When 6H-SiC (P63mc) (started as P63mc (form 2)) is calculated with GGA-PBE, the calculated band-gap energy is 2.0 eV. Experiment gives SiC (P63mc) a band gap of 3.0 eV (6H, indirect).
We ran GGA-PBE on a 2D slab of CoTe2 (+2% in-plane biaxial strain) and found that its mean nearest-neighbour (NN) spacing is 2.561 Å, its height difference Δz between the highest and lowest atoms is 2.831 Å, its shortest center-to-vertex distance in the Te coordination polyhedron is 2.561 Å and its distance from tellurium to the furthest atom in its first coordination sphere is 2.561 Å.
We ran GGA-PBE on Mg2Cd2Zn3O7 (R3m) (+1.2% equibiaxial strain in (0001)) and found that its cell volume per atom is 14 Å³/atom.
We ran GGA-PBEsol on VMnAs (P4/nmm) (+2.25% biaxial strain in the (100) plane, other dimensions held) and found that its mean nearest-neighbour (NN) spacing is 2.507 Å, its shortest center-to-vertex distance in the V coordination polyhedron is 2.549 Å and its distance from vanadium to the furthest atom in its first coordination sphere is 2.831 Å.
When TaWMoP3 (P3m1) (+1.5% uniaxial strain parallel to [0001]) is calculated with GGA-PBEsol (remark: doubtful: the k-mesh, or the interpolation on it, may be too coarse), the electronic DOS in a window of about ±0.2 eV centered on the Fermi energy is 0.431 states/eV per atom.
We ran GGA-PBEsol on TaNbC2 (R-3m) (+3.6% biaxial strain in the (0001) plane) and found that its a-axis lattice constant is 3.256 Å, its c is 15.01 Å, its calculated density is 10.77 g cm⁻³, its mean nearest-neighbour (NN) spacing is 2.254 Å, its shortest center-to-vertex distance in the Nb coordination polyhedron is 2.267 Å and its distance from niobium to the furthest atom in its first coordination sphere is 2.267 Å.
When CoAgSi2 (Pmn21) is calculated with GGA-PBE, the calculated density is 6.495 g cm⁻³, the mean nearest-neighbour (NN) spacing is 2.364 Å, the a-axis lattice constant is 3.199 Å, the unit-cell parameter b is 5.755 Å, the c is 6.194 Å and the average of the 10 shortest interatomic distances from the Ag site is 2.697 Å.
We ran DFT-LDA on Sn3P4 (P63/m) and found that its elastic tensor component C44 is 13.40 GPa.